DFT results

r2SCAN run on LiAg2PS4 (space group I-42m) finished: formation energy = -0.52 eV/atom
r2SCAN run on skutterudite EuP12Ru4 finished: magnetisation = 0.30 T, spin polarisation at Fermi level = 50 %; vs measured: saturation moment per atom = 0.35 μB (filled skutterudite, single crystal, 2 K, near saturation at 0.3 T)
r2SCAN run on Ni-Zn-In compound Ni5Zn4In (space group P4/mmm) finished: theoretical band gap = 0.00 eV
HSE06 run on Ba4Ge2Se3Te5 (space group P1) finished: theoretical band gap = 1.46 eV
r2SCAN run on Mo-Zn-Ga compound Mo2Zn9Ga3 (space group P-3m1) finished: permittivity at 633 nm (ε1) = 11, permittivity at 633 nm (ε2) = 11
r²SCAN+rVV10 run on BrHK (space group C2/m) finished: electron mass (at 11° from a) = 0.54 m_e, electron mass (along b) = 0.82 m_e, electron mass (at 11° from the normal to the ab plane) = 6.5 m_e
HSE06 run on CsCe2CuSeS3 (space group Cmcm) finished: theoretical least direct gap = 2.11 eV
r2SCAN run on zirconium iron selenide (Zr6FeSe2) (space group P-62m) finished: mean Bader basin volume (Zr) = 17.7 Å³, mean Bader basin volume (Fe) = 20.7 Å³, mean Bader basin volume (Se) = 24.1 Å³
r2SCAN run on tantalum nickel phosphide (TaNi2P) (space group Pnma) finished: states at the Fermi level per eV per atom of its element (Ta 5d) = 0.29, states at the Fermi level per eV per atom of its element (Ni 3d) = 0.17, states at the Fermi level per eV per atom of its element (P 3p) = 0.062
r2SCAN run on Y-Cu-Ga compound Y5CuGa4 (space group P4/mmm) finished: absorption of a small sphere in water (400 to 700 nm) = 14 μm²/μm³, absorption of a small sphere in water (700 to 1350 nm) = 3.7 μm²/μm³
r2SCAN run on palladium titanium sulfide (PdTi3S6) (space group P-31c) finished: interband ε2 (0.5 eV) = 31, interband ε2 (0.75 eV) = 26, interband ε2 (1 eV) = 22, interband ε2 (1.25 eV) = 15, interband ε2 (1.5 eV) = 12, interband ε2 (2 eV) = 12
r2SCAN run on Co-Ni-Al compound Co4NiAl5 (space group P4/mmm) finished: states at the Fermi level per eV per atom of its element (Co 3d) = 0.39, states at the Fermi level per eV per atom of its element (Ni 3d) = 0.42, states at the Fermi level per eV per atom of its element (Al 3p) = 0.13
r²SCAN+rVV10 shifted to the HSE06 gap run on C10H11NO4 (space group P-1) finished: onset of direct absorption at 1 per μm = 3.79 eV, theoretical onset above band gap = 0.01 eV, onset of direct absorption at 10 per μm = 3.79 eV, direct absorption at 589 nm = 0.00 per μm, efficiency of an ideal solar cell 0.5 μm thick by direct absorption = 0.3 %
r2SCAN run on Cu3Al (space group Pmmm) finished: resistivity times mean free path along worst axis = 7.99 ×10⁻¹⁶ Ω m²
r2SCAN run on SrRu4B4 (space group P42/n) finished: field gradient Vzz (Sr) = 7.83 ×10²¹ V/m², field gradient's asymmetry (Sr) = 0.00, quadrupole coupling size (Sr) = 57.8 MHz, highest NQR line (Sr) = 9.63 MHz, field gradient Vzz (Ru) = 9.56 ×10²¹ V/m², field gradient's asymmetry (Ru) = 0.44
r2SCAN run on rhodium gallium germanide (Rh4Ga3Ge) (space group P4/mmm) finished: nearest neighbours (Rh–Ga) = 2.61 Å, nearest neighbours (Rh–Ge) = 2.61 Å